DFT results

When a surface In atom (bonded to 3 P, and to As of the adsorbate; 0.5 Å below the adsorbate-free surface's top heavy atom) beside intact adsorbed AsH3 on bare InP(110) surface (θ = 0.68 nm⁻²) is calculated with r2SCAN ΔSCF on r2SCAN+rVV10 geometries (remark: its lab check passed, but had no case like this; its calibration, in a metal, may not carry over), the core-level In 3d5/2 binding energy (from the vacuum level of the adsorbate-free surface, calibrated to one measured line) is 449.36 eV.